DFT results

Formula	Symmetry	System	Theory	Result
nickel monosilicide	#194	-	BEEF-vdW	min. optical phonon freq. at Γ (imag. as negative) 168.5 1/cm
AgYZn4	#216	-	PET-OMat-S (machine-learned potential)	formation enthalpy -0.2 eV atom⁻¹
magnesium acetylide	#136	-	HSE06	calculated Eg 3.7 eV
H2S3SeY2	#6	-1.5% uniaxial strain along [010]	optB88-vdW	calculated smallest direct gap 2.078 eV
CaWS4	I41/a	-	vdW-DF2	calculated Eg 0.9 eV
AlGaNi4Sn2	#47	-	HSE06	formation enthalpy -0.3 eV atom⁻¹
O2P2S3Sr2	#12	-	TASK	calculated Eg 1.4 eV
AsBa4Br5	#71	-	PET-OMat-S (machine-learned potential)	formation enthalpy -2.1 eV atom⁻¹